Calculated properties

Formula	Symmetry	System	measured	Functional	Remark	Result
ordered BiBr₀.₅Cl₀.₅	C2/m	-	-	optB86b-vdW	-	net magnetic moment μ 0.00 Bohr magnetons per atom
Tl₂TeCl₆	R3̄	-	-	HSE06	-	theoretical direct gap E_g^dir 3.40 eV
NaRhO₂	Fd3̄m	temperature: 300	-	Boltzmann equation in PET-MAD, on a structure that the potential relaxed and DFT didn't	-	proportion of lattice thermal conductivity due to interband phonon tunnelling at 300 K (Boltzmann transport, machine-learned interatomic potential) 2 %; 4ph share of the total scattering rate of heat-carrying phonons at 300 K (phonon BTE with an ML potential) 9 %; MFP below which phonons contribute 50% of κ_lat at 300 K (ML potential, BTE) 111.3 nm
LaBeSi	P6̄m2	-	-	LDA	-	volume 19.2 Å³ per atom
ZrAu₂Zn	Fm3̄m	-	-	PBEsol	-	mass density 13.15 g cm⁻³; electronic density of states at the Fermi level N(E_F) 0.39 per eV per atom
Zr₂InN	P6₃/mmc	-	-	r²SCAN	-	volume 17.5 Å³ per atom
Li₂PdAu	Fm3̄m	-	-	r²SCAN	-	volume 13.6 Å³ per atom
CaAs2O6	P-31m	-	refractive index 1.635 (at 589 nm, greatest principal value)	r2SCAN, of the electrons alone, at long wavelengths	-	optical index n 1.830; refractive index anisotropy (Δn) 0.171
Tl₃FeI₂F₄	P4/mmm	-	-	r²SCAN	-	largest atomic magnetic moment 3.93 μB; magnetization 0.00 T; lowest energy among non-FM spin configurations, referenced to FM -131 meV per magnetic atom
rock-salt LuTe	Fm-3m	-	-	r2SCAN+rVV10, for the best-conducting or the mean polarisation	-	energy of the lowest-lying plasmon mode for the most conducting or the mean polarization 2.66 eV
NiMnN	P4/mmm	-	-	r²SCAN	-	net magnetic moment μ 0.00 Bohr magnetons per atom
PaO	Fm3̄m	-	-	r²SCAN	-	formation energy -2.57 eV/atom
SrCdZnO₃	Cmcm	-	-	HSE06	-	theoretical band gap 2.78 eV
In₃AlSe₅S	P1	-	-	r2SCAN+rVV10	-	theoretical band gap 1.45 eV
Lu₂ON	R3̄m	-	-	r²SCAN	-	volume 12.9 Å³ per atom
Na₂CdPb	F4̄3m	-	-	r²SCAN	-	theoretical band gap 0.00 eV
Tc4Pt5B	R3m	-	-	r²SCAN	-	volume 14.0 Å³ per atom
PbMgAu₂S₄	I4̄	-	-	r2SCAN+rVV10	-	volume 24.0 Å³ per atom
ordered SClI	C2/c	-	-	rev-vdW-DF2	-	mass density 3.14 g cm⁻³
CsNaPO₃F	P2₁/m	-	-	r²SCAN	-	net magnetic moment μ 0.00 Bohr magnetons per atom
Ti₂NbAlB₄	Pmm2	-	-	PBE	-	volume 10.6 Å³ per atom
RbSn₂Cl₅	I4/mcm	-	-	r2SCAN+rVV10	without LO-TO splitting	highest phonon wavenumber at q = 0 (without LO–TO splitting) 256 1/cm
CdZnGe₂O₆	P3̄	-	-	HSE06	-	volume 10.7 Å³ per atom
PTeCl₉	Ima2	-	-	r2SCAN+D4	-	formation energy -0.83 eV/atom
LuRu	Pm3̄m	-	-	r²SCAN	-	mass density 12.61 g cm⁻³; E_coh 5.76 eV/atom; electronic density of states at the Fermi level N(E_F) 0.79 per eV per atom
SnS	Pnma	start: HSE06	band gap 1.1 eV	GW (G₀W₀@HSE06)	-	theoretical band gap 0.65 eV
LuAuO2	R-3m	gap: HSE06, wavelength: 589, thickness: 500	-	r2SCAN+rVV10 with independent particles and HSE06's gap, at 589 nm	-	refractive index n at 589 nm (below the direct band gap) 2.46; refractive-index anisotropy Δn at 589 nm (when below the direct energy gap) 0.257
Pt₂Ge	Fm3̄m	-	-	r²SCAN	-	theoretical band gap 0.00 eV
AlTiO₃	R32	-	-	r²SCAN	the magnetic order is undecided	largest atomic magnetic moment 0.64 μB; magnetization 0.00 T
Na₂Hg₃PbBi₄	P4/mmm	wavelength: 633, thickness: 10	-	PBEsol	-	b* -2; C* (CIE L*C*h) 3; planar-surface α_s 27 %; light transmittance τ_v of a layer of thickness 10 nm under daylight illumination 17 %; spectral bandwidth of optical hyperbolicity 0.00 eV; variation of reflectance R with polarisation at 633 nm 22 points
KNaCa₂(CO₃)₂F₂	P3̄m1	-	-	HSE06	-	theoretical direct gap E_g^dir 5.74 eV; mass density 2.28 g cm⁻³; decomposition energy ΔE_d (compound minus competing phases) 121 meV/atom
NdAl₂Ge₂	P3̄m1	-	-	r²SCAN	-	formation energy -0.52 eV/atom